Calculated properties

When ordered Pt2Ge1.5Si1.5 (P-6m2) is calculated with rSCAN, the DOS near EF (about ±0.2 eV) is 0.333 states/eV per atom.
We ran PBE+D3 on NaIn (Pmmn) and found that its DOS near EF (about ±0.2 eV) is 0.368 states/eV per atom.
When YAu2Tl (Fm-3m) (at 1 gigapascals) is calculated with DFT-LDA, the DOS near EF (about ±0.2 eV) is 0.446 states/eV per atom and the mean Fermi velocity ⟨vF⟩ is 8.512 10⁵ m/s.
We ran DFT-LDA on Sc2TaVAl2As2 (Pm) (at 6 gigapascals) and found that its DOS near EF (about ±0.2 eV) is 0.334 states/eV per atom.
We ran GGA-PBE on K5AuCO (R3m) and found that its DOS near EF (about ±0.2 eV) is 0.835 states/eV per atom.
We ran GGA-PBE on LaNiHgSi (Cmmm) (on the lattice of LaNiZnSi) and found that its DOS near EF (about ±0.2 eV) is 0.643 states/eV per atom.
When CoNi3GeSi3 (Pm) (+1% (010) biaxial strain) is calculated with r2SCAN meta-GGA, the DOS near EF (about ±0.2 eV) is 0.277 states/eV per atom, the elastic strain energy is 0.881 meV per atom and the average of the two in-plane principal stresses (tension taken as positive) is 1.109 GPa.
We ran vdW-DF-C09 on HfMoS4 (P-6m2) (-1.5% biaxial strain in the (0001) plane) (remark: doubtful) and found that its DOS near EF (about ±0.2 eV) is 0.127 states/eV per atom.
We ran revPBE on vanadium nitride (P-6m2) (using the NbN cell parameters) (remark: doubtful) and found that its DOS near EF (about ±0.2 eV) is 0.207 states/eV per atom.
We ran GGA-PBE on ordered SrCuSi0.5Ge0.5 (Pmm2) (+1% (001) biaxial strain) and found that its DOS near EF (about ±0.2 eV) is 0.543 states/eV per atom.
We ran GGA-PBEsol on CuAl3 (R-3m) and found that its DOS near EF (about ±0.2 eV) is 0.412 states/eV per atom.
We ran r2SCAN meta-GGA on In2Al2N3Sb (P3m1) (-3% (0001) biaxial strain) and found that its DOS near EF (about ±0.2 eV) is 0.110 states/eV per atom.